According to r2SCAN+rVV10, the ligand transfer O* + GeF4 → O-GeF3* + F*, which hands F to a top Zn atom (originally bonded to 3 O) on bare (10-10) surface of wurtzite ZnO (periodic surface cell, 1.34 nm² in area) (remark: the saddle covers only a later part of the step) has a F-Zn distance at the transition state (a bond that the reaction forms) of 1.96 Å, a Ge-O distance at the transition state (a bond that the reaction forms) of 1.91 Å, a Ge-F distance at the transition state (a bond that the reaction breaks) of 2.63 Å and a lower bound on the transition state's imaginary frequency of 82 cm-1.